We ran a mean-field microkinetic model on RPBE//rev-vdW-DF2 (worse than guessing on published processes) on Co on Co(0001) by thermal ALD, CoCp2 pulse then O3 pulse (doses: 10 Pa for 2 s then 100 Pa for 10 s, with 5 s purges) (remark: this model missed its lab check; the growth of metal is probably false, as such processes give oxides; the model has no sink for the precursor's carbon, so any that stays limits growth; no growth of Co, with solid Co3O4 favoured; that may be false, as this functional puts deposition too far uphill) and found that its net Co deposition per ALD cycle at 100 °C is 0.00 atoms/nm², its net Co deposition per ALD cycle at 200 °C is 0.00 atoms/nm², its net Co deposition per ALD cycle at 300 °C is 0.00 atoms/nm² and its net Co deposition per ALD cycle at 400 °C is 0.00 atoms/nm².

We ran a mean-field microkinetic model on r²SCAN+rVV10//rev-vdW-DF2 (worse than guessing on published processes) on thermal ALD of rhodium on Rh(100) with [RhCl(CO)2]2 as the precursor and CH3OH as the co-reactant (doses: 10 Pa for 2 s then 100 Pa for 10 s, with 5 s purges) (remark: this model missed its lab check; the model has no sink for the precursor's carbon, so any that stays limits growth; unlimited, CVD-like growth from an endless supply of gas, with solid C favoured; not yet steady) and found that its net Rh deposition per ALD cycle at 400 °C is 69 atoms/nm².

We ran rev-vdW-DF2 on 5 Ti(C6H6)2 (g) + 6 SiH3Cl (g) → Ti5Si3 (s) + 10 C6H6 (g) + 3 SiH2Cl2 (g) + 6 H2 (g) (remark: this method missed its lab check, putting depositions too far uphill) and found that its reaction energy (electronic) is -6.47 eV, its ΔG at 200 °C with each gas at 1 bar is -11.12 eV, its ΔG at 300 °C with each gas at 1 bar is -12.06 eV and its ΔG at 400 °C with each gas at 1 bar is -13.01 eV.

We ran r2SCAN on one additional F atom incorporated in an amorphous W2C matrix (mean of the per-cell values) (remark: not checked against measurements; the glass itself settled at a site, which makes this unsure; a most stable site has a host atom moved to another place, and a lower one may have been missed; the search's rougher settings may have chosen the wrong site or path; the chain of hops may not join up in DFT; an unconverged hop may be higher; a learned potential made the glass) and found that its ZPE contribution to the diffusion activation energy is 0.00 eV.